Task: estimate the optB88-vdW//rev-vdW-DF2 result for CH2C(O)CHCC(C)CC adsorbed on Ru(10-11) (remark: the same calculation in rev-vdW-DF2 missed its lab check).
Answer: formation energy w.r.t. CH4(g) + H2O(g) + H2(g) 8.77 eV

Q: What does RPBE//rev-vdW-DF2 give for SiHF* on Si-terminated C54-TiSi2(111) precovered with 17.6 Si*/nm² (1.36 nm² cell) (remark: the same calculation in rev-vdW-DF2 missed its lab check on clean surfaces; the surface itself rearranges; the layer rearranges into a lower form than its reference; the layer has a lower arrangement that the search missed; the search may have missed a lower arrangement of the layer)?
A: The formation energy w.r.t. HF(g) + SiH4(g) + H2(g) is -1.71 eV and the weakening of adsorption relative to the clean surface (positive if weaker) is -0.62 eV.

Task: estimate the HSE06 result for the N_O defect in melt-quenched amorphous InGaZnO4 (quench rate: 270 K/ps) (at an O site originally bonded to Ga at 1.89 Å, Zn at 2.04 Å, Zn at 2.04 Å, Zn at 2.10 Å, Fermi level at the conduction band minimum, against ½N2 and ½O2) (remark: a learned potential made the glass; not checked against measurements, and a related check on crystals missed; one site in one model; may include the glass's own relaxation).
Answer: formation energy in charge state +1 5.39 eV and formation energy in charge state -1 4.05 eV

Task: estimate the rev-vdW-DF2 result for NH2 adsorbed on Rh(111) precovered with 4.0 Cl per nm² (1.01 nm² cell) (remark: this method missed its lab check on clean surfaces).
Answer: ΔE_form (ref. NH3(g) and H2(g)) -0.38 eV and weakening of adsorption relative to the clean surface (positive if weaker) 0.10 eV

Task: estimate the r2SCAN+rVV10//rev-vdW-DF2 result for Mo(321) with adsorbed MoO2(CH3)Cl (remark: the same calculation in rev-vdW-DF2 missed its lab check).
Answer: formation energy w.r.t. Mo(s) + CH4(g) + HCl(g) + H2O(g) + H2(g) -5.04 eV

Task: estimate the HISS result for interstitial C near the interface of SiO2 on 4H-SiC(11-20) (4.7 Å into the amorphous SiO2 from interface 1, bonded to 2 O + 1 Si at charge +2, bonded to 1 O + 2 Si at charge -2, Fermi level at the VBM of 4H-SiC, against graphite) (remark: one site in one model; includes a wider rearrangement of the stack; not converged with the cell's size; not checked against measurements).
Answer: defect formation energy in charge state +2 1.17 eV

Q: What does HSE06 give for Ti on Hf's site near the interface of amorphous HfO2 on amorphous SiO2 (0.4 Å into the amorphous HfO2 from interface 2, at a site bonded to 7 O, Fermi level at the VBM of amorphous HfO2, against hcp Ti and hcp Hf) (remark: one site in one model; a hybrid's energy for a metal is a doubtful reference; not checked against measurements)?
A: The defect formation energy in charge state 0 is 1.55 eV and the defect formation energy in charge state -2 is 9.43 eV.